{"compound": "RbZr2PCl6", "space_group": "P4/mmm, tetragonal", "method": "DFT-PBEsol", "length of lattice vector a [Å]": 4.960, "c [Å]": 10.06, "ρ_calc [g cm⁻³]": 3.433, "mean nearest-neighbour (NN) spacing [Å]": 2.675}
{"compound": "ordered ZnS0.5Se0.5", "space_group": "P3m1, trigonal", "system": "+1% (0001) biaxial strain", "method": "DFT-PBE", "length of lattice vector a [Å]": 3.985, "c [Å]": 19.27, "ρ_calc [g cm⁻³]": 4.546, "mean nearest-neighbour (NN) spacing [Å]": 2.400, "shortest bond length from Zn to its first coordination sphere [Å]": 2.355, "longest center-to-vertex distance in the Zn coordination polyhedron [Å]": 2.485}